Computed values

With GLLB-SC, we obtain for PtSnS3Se (space group Pm) (remark: doubtful) a mean electron effective mass of 0.80 m_e.

Calculations on AlIn3P4 (space group Amm2) with PBE yield a mean electron effective mass of 0.10 m_e.

With r2SCAN+D3(BJ), we obtain for CdI2-type HfS2 a mean electron effective mass of 0.61 m_e.

With PBEsol+D3, we obtain for Al2Ga4As5P (space group P1) a mean electron effective mass of 0.16 m_e.

With LDA, we obtain for a two-dimensional (2D) nanosheet of Sb2Te3 (space group R-3m) (1 layer) a mean electron effective mass of 0.10 m_e.

With PBEsol, we obtain for Rb2KAsCl5F (space group I4mm) a mean electron effective mass of 0.87 m_e.

With PBEsol, we obtain for HgCdCs2Cl6 (space group Fm-3m) a mean electron effective mass of 0.18 m_e.

Calculations on InS (space group P63/mmc) with LDA yield a mean electron effective mass of 0.12 m_e. In experiments on InS (orthorhombic, Pnnm), the electron mass is 0.4 m_e.

Calculations on a two-dimensional (2D) nanosheet of BiPb3Sb5Te12 with PBEsol yield a mean electron effective mass of 0.09 m_e.

With LDA, we obtain for a two-dimensional (2D) nanosheet of I-WCu2S4 (space group I-42m) (2 layers) a mean electron effective mass of 0.59 m_e.

With PBEsol, we obtain for CuCoHf2Ge2 (space group R3m) a mean electron effective mass of 0.48 m_e.

Calculations on a sheet of In3GaSe3S (space group Pm) (2 layers) with LDA yield a mean electron effective mass of 0.15 m_e.

With r2SCAN+rVV10, we obtain for a sheet of Sn2BiSb3Te8 (space group Pm) (1 layer) a mean electron effective mass of 0.12 m_e.

Calculations on hexagonal WO3 (space group P6/mmm) with PBE yield a mean electron effective mass of 0.26 m_e. In experiments on WO3 (P21/c), the electron mass is 0.9 m_e (298 K, approximate value).

With LDA, we obtain for ZnMgGe2O6 (space group R3) a mean electron effective mass of 0.28 m_e.

With WC, we obtain for TiHfPbSrO6 (space group Pmmm) a mean electron effective mass of 0.67 m_e.